Simulation summary

[r2SCAN+D4] Ba₂Mg₂Sb₃ in P-1, neutral Mg vacancy defect (site 1 of 2), 28-atom cell (remark: doubtful: the moment doesn't fit the electron count, so bands are partly filled on this k-mesh): net spin magnetization integrated over the cell = 1.061 μ_B, largest atomic spin magnetic moment = 0.217 μ_B
[HSE12] sodium metaniobate in R3c, neutral O vacancy defect, 40-atom cell (remark: doubtful): net spin magnetization integrated over the cell = 2 μ_B